DFT results

amorphous In-Ga-Zn oxide (In:Ga:Zn = 1:3:6), 84 O atoms, defect-free, quenched sample 7 by r²SCAN with semicore states (remark: such values missed their lab check; a learned potential made the glass) => ¹⁷O C_Q magnitude averaged over all sites 3.85 MHz, mean absolute value of C_Q (e²qQ/h) for ¹⁷O at the 48 sites bound to 3 metal centres 4.84 MHz, mean absolute value of C_Q (e²qQ/h) for ¹⁷O at the 35 sites bound to 4 metal centres 2.49 MHz
amorphous In-Ga-Zn-O (In:Ga:Zn = 1:2:1), 99 O atoms, quenched structure 8, no defects by r²SCAN with semicore states (remark: such values missed their lab check; a learned potential made the glass) => ¹⁷O C_Q magnitude averaged over all sites 3.94 MHz, mean absolute value of C_Q (e²qQ/h) for ¹⁷O at the 55 sites bound to 3 metal centres 5.08 MHz, mean absolute value of C_Q (e²qQ/h) for ¹⁷O at the 43 sites bound to 4 metal centres 2.48 MHz
amorphous ternary oxide containing indium and zinc in a mole ratio of 1 to 2, 84 O atoms, quenched structure 6, no defects by LAK on r²SCAN geometries (remark: such values missed their lab check; a learned potential made the glass) => ¹⁷O C_Q magnitude averaged over all sites 2.50 MHz, mean absolute value of C_Q (e²qQ/h) for ¹⁷O at the 10 sites bound to 3 metal centres 3.85 MHz, mean absolute value of C_Q (e²qQ/h) for ¹⁷O at the 73 sites bound to 4 metal centres 2.32 MHz
amorphous In-Ga-Zn-O (In:Ga:Zn = 10:1:1), 105 O atoms, quenched structure 5, no defects by LAK on r²SCAN geometries (remark: such values missed their lab check; a learned potential made the glass) => ¹⁷O C_Q magnitude averaged over all sites 3.09 MHz, mean absolute value of C_Q (e²qQ/h) for ¹⁷O at the 40 sites bound to 3 metal centres 4.14 MHz, mean absolute value of C_Q (e²qQ/h) for ¹⁷O at the 64 sites bound to 4 metal centres 2.44 MHz